free-standing 2H-WSe2 monolayer containing Re_W beside V_Se; HSE06 (remark: a hybrid suits the metal reservoir poorly; a lower bound, as the guest's own compounds aren't counted; not checked against measurements); E_f(q = 0), W-rich, μ_Re = μ(hcp Re) 2.67 eV; E_f(q = 0), Se-rich, μ_Re = μ(hcp Re) 1.70 eV
Mo-site Hf in free-standing 2H-MoSe2 single layer; HSE06 (remark: not checked against measurements); formation enthalpy of the neutral defect with respect to hcp Hf and bcc Mo -0.43 eV
Te-site N in free-standing 2H-MoTe2 single layer; rev-vdW-DF2 (remark: not checked against measurements); defect formation energy in the neutral charge state, with chemical potentials set by N2 gas and solid Te 0.69 eV
Cr atom occupying the N lattice site of a freestanding h-BN single layer; rev-vdW-DF2 (remark: depends on the cell's size; a lower bound, as the guest's own compounds aren't counted; not checked against measurements); E_form of the neutral defect, B-rich, Cr reference: bcc bulk 6.96 eV; E_form of the neutral defect, N-rich, Cr reference: bcc bulk 9.51 eV
F substitutional at the S site of freestanding single-layer 1T-HfS2; rev-vdW-DF2 (remark: depends on the cell's size; a lower bound, as the guest's own compounds aren't counted; not checked against measurements); E_form of the neutral defect, Hf-rich, F reference: F2 gas -4.46 eV; E_form of the neutral defect, S-rich, F reference: F2 gas -2.10 eV
Y adatom on free-standing monolayer 2H-WS2; r2SCAN+rVV10 (remark: the same atoms are lower as another defect; not checked against measurements); ΔHf for q = 0 with hcp Y as the reservoir 2.30 eV
S-site Se in free-standing 2H-MoS2 single layer; rev-vdW-DF2 (remark: not checked against measurements); ΔHf for q = 0 with solid Se and α-S as reservoirs 0.41 eV
NH at the Se site of a free-standing CdI2-type (1T) PtSe2 monolayer; HSE06 (remark: a hybrid suits the metal reservoir poorly; not checked against measurements); formation energy when neutral (from N2 gas, H2 gas and solid Se) 1.60 eV
C interstitial within a freestanding 1T-SnS2 monolayer; r2SCAN+rVV10 (remark: depends on the cell's size; the same atoms are lower as another defect; not checked against measurements); formation energy when neutral (from graphite) 3.86 eV